Calculated properties

Crystal & System & Method & Remark & log10(r$_{net}$ / s⁻¹) per site at 150 °C, competing reactions neglected & log10(r$_{net}$ / s⁻¹) per site at 250 °C, competing reactions neglected & log10(r$_{net}$ / s⁻¹) per site at 350 °C, competing reactions neglected \\
\hline
amorphous SiO$_{2}$ with 4.1 OH/nm² & reaction Ru(tmm)(CO)3 → Ru(tmm)(CO)2* + CO (Ru(tmm)(CO)3 = tricarbonyl(trimethylenemethane)ruthenium) at a full inhibitor layer of pivalic acid (bound by tBuCOOH + OH* → C5H9O2* + H2O; 2.8 per nm²), 1.45 nm² surface unit cell, gas-phase pressure of 10 Pa & transition-state theory on HSE06-D3(BJ)//r2SCAN+rVV10 & not checked against measurements; one patch of a glass that a learned potential made; the slab has a lower form; with estimated vibrations & -26.8 & -22.0 & -18.7 \\